Computed values

formula & space group & system & functional & remark & result \\
\hline
rock-salt MgO with 4 Be for Mg in 16 formula units & - & one quasi-random cell, (111) film at -1% biaxial strain, space group P1, pseudocubic axes a ≤ b ≤ c & PBEsol on r²SCAN+rVV10 geometries & not checked against measurements; for one orientation of the dopants & mean Born effective charge of Be along a 1.87 e; mean Born effective charge of Be along b 1.89 e; mean Born effective charge of Be along c 1.85 e; mean Born effective charge of Mg along a 1.97 e; mean Born effective charge of Mg along b 1.97 e; mean Born effective charge of Mg along c 1.98 e \\
amorphous porous organosilicate (SiCOH) with a 2:3 molar ratio of methyl groups to silicon (Si₂₇C₁₈O₄₅H₅₄ structural model) & - & one N2 molecule, at the migration bottleneck of one glass model, centred 2.87 Å from the nearest atom before gas insertion, tightest contact 2.90 Å from guest N to host H & r²SCAN+rVV10 & not checked against measurements; the glass is a bond-switching model; a lower path may be missing; the top is approximate, as no saddle converged & barrier to permeation (highest point of the easiest path through the glass, relative to the free gas) -0.12 eV; barrier to diffusion (highest point of the easiest path through the glass, relative to the lowest site) 0.06 eV; zero-point correction to the barrier to permeation 0.01 eV \\
Al/Sc-terminated Al₃Sc(111) with adsorbed AlH₂Br & - & - & detailed balance with unit sticking on RPBE//rev-vdW-DF2 & the same calculation in rev-vdW-DF2 missed its lab check on binding energies; some starts fell apart, so it may be short-lived & log10 of the desorption rate constant in s⁻¹ (200 °C) 5.4; log10 of the desorption rate constant in s⁻¹ (300 °C) 7.3; log10 of the desorption rate constant in s⁻¹ (400 °C) 8.6 \\
fluorinated hexagonal wurtzite (P6_3mc) ZnO(101̄0) with 11.9 F/nm² & - & ligand transfer F* + CCl4 → Cl* + CFCl3, which hands Cl to a top Zn atom (originally bonded to 4 F and 1 O), 1.34 nm² slab cell & RPBE//r²SCAN+rVV10 & r2SCAN+rVV10 missed its lab check on barriers; a higher saddle may lie on the way; the product has a lower form; the surface is metastable, as it has a lower form & overall barrier (largest rise from any state to a later one, desorption included) 1.54 eV \\
amorphous HfO2 on amorphous SiO2 & - & O atom (bonded to 1 Si at 1.63 Å and 2 Hf at 2.08 to 2.22 Å; 4.7 Å from the defect's centre; 1.0 Å into the amorphous HfO2 from the interface) at an O vacancy (charge -2; 3.1 Å into the amorphous SiO2 from the interface) in a stack & PBEsol ΔSCF on HSE06 geometries & atoms' shifts narrowly missed their lab check; one small model of the interface & core-level O 1s binding-energy shift (relative to the same atom without the defect) -0.60 eV; initial-state part of the O 1s shift (relative to the same atom without the defect) -0.55 eV; final-state (screening) part of the O 1s shift (relative to the same atom without the defect) -0.05 eV \\
beryllium- and silicon-codoped wurtzite AlN, with 8.33% and 8.33% of cation sites occupied, respectively & - & zero stress, one Al₄₀Be₄Si₄N₄₈ special quasirandom structure (SQS) & LDA & - & static permittivity perpendicular to c (at fixed strain) 8.43; static permittivity along c (at fixed strain) 10.08 \\
a-InGaZnO₄ (cooling rate 3 K/ps) & - & O atom (bonded to 2 In and 1 Zn; to 2 In, 1 Ga and 1 Zn without the defect; 3.93 Å from the defect) at an O vacancy (charge +2; the missing O was bonded to 1 In, 1 Ga and 2 Zn; nearest metals Zn at 1.8 Å, Zn at 1.8 Å, Ga at 2.7 Å, In at 3.0 Å and Zn at 3.0 Å) & LAK on r²SCAN geometries & such values missed their lab check; a learned potential made the glass; includes a lasting rearrangement of the glass & quadrupole coupling C_Q of ¹⁷O 4.60 MHz \\
α-quartz SiO2 & P3221 & interstitial C, charge 0, C1 symmetry, local vibrational mode: the highest of 2, mainly a stretch of O-C & PBEsol at r²SCAN's lattice & its lab check passed, but had no case like this & harmonic wavenumber 1640 cm-1 \\